First-principles data

Si3Ge (P-4m2) with Zn on 6.25% of the Ge sites (7.5×10²⁰ cm⁻³), ordered alloy, periodic array of neutral dopants, at the undoped r2SCAN lattice, no spin-orbit coupling by HSE06 on r2SCAN geometries (remark: this method missed its lab check) -> calculated dopant-induced band-gap change ΔE$_{g}$ between host-derived band edges -0.227 eV